Compound & Symmetry & Method & Bulk elastic modulus [GPa] \\
\hline
FeAl3 & P42/mnm & r2SCAN & 121 \\
Co2Sn5 & C2/c & r2SCAN & 94 \\
rhombohedral Ca2BN2 & R-3m, no. 166 & PBEsol & 35 \\
cubic Na4Cd3V3O12Cl & P-43n, no. 218 & r2SCAN & 37 \\
monoclinic CrTiO3 & C2, no. 5 & r2SCAN+U & 216 \\
MnPdPt2O6 & P2/m & r2SCAN+U & 207 \\
Mo2AlGe3 & C2 & r2SCAN & 175 \\
monoclinic Pb4Bi3Fe2Cr3O16 & Cm, no. 8 & r2SCAN+U & 78 \\
rhombohedral Al6Ge5 & R-3c, no. 167 & r2SCAN & 74 \\
Ba2ScSbO6 & Fm-3m & r2SCAN & 154 \\
hexagonal CsZnF3 & P6_3/mmc, no. 194 & r2SCAN & 67 \\
half-Heusler TiIrSn & - & r2SCAN & 158 \\